Computed values

With r²SCAN, we obtain for neutral antisite gallium on the tin sublattice (Ga_Sn) in tetragonal AlGa₅Sn in P4/mmm (28-atom supercell) a N(E) within ~0.4 eV of EF of 0.374 states/eV per atom.

With r2SCAN+SOC, we obtain for In substituting for Y in YZrN2 in P4/mmm (1 in 8) a substitution energy of 4.59 eV.

With vdW-DF3-opt2, we obtain for the (10-10) surface of Ca2PdAl3 in P63/mmc (4.8 Å film) an E_vac − EF of 3.33 eV.

Calculations on Pt substituting for Rh in Mg2NbRh4In in P4/mmm (1 in 16) with GGA-PBEsol yield a substitution energy of -0.02 eV.

With optB88-vdW, we obtain for triclinic Bi₃In₃Se₄Te₂ in P1 (remark: doubtful: it includes the strain energy of another functional's geometry) a formation energy from the elements of -0.32 eV/atom.

With r²SCAN, we obtain for a neutral Ti vacancy in Zr3Ti3NiSb2 in P31m (27-atom cell) a largest displacement magnitude among host-lattice atoms of 0.217 Å.

With r²SCAN, we obtain for the (010) surface of Al5NAs4 in Cm (5.8 Å film) a calculated band-gap energy of 0.83 eV.

Calculations on a neutral Al interstitial in Y4AlCl5 in P-1 (30-atom cell) with LDA yield a N(E) within ~0.4 eV of EF of 0.448 states/eV per atom.

Calculations on neutral antisite silver on the lead sublattice (Ag_Pb) (site 1 of 2) in rhombohedral AgCl₆LiPb₂ in R3 (pure-element reservoirs, 40-atom supercell) with AM05 (remark: doubtful: it includes the strain energy of another functional's geometry) yield a defect formation energy of 2.90 eV.

Calculations on a sheet of GeP in P-3m1 (2 layers) with rev-vdW-DF2 yield a cleaving energy of 0.40 J/m^2.

With r²SCAN, we obtain for the trigonal BiCsNa₂ (101̄0) surface in P3̄m1 (9.7 Å thin film) an E_vac − E_CBM of 1.68 eV.

With PET-OMat-S+D3(BJ) (machine-learned potential), we obtain for orthorhombic As₂CsNaPt in Cmcm (remark: doubtful: it relaxed to a cell whose proportions differ from the given one's by over 8%) a bulk modulus of 27 GPa.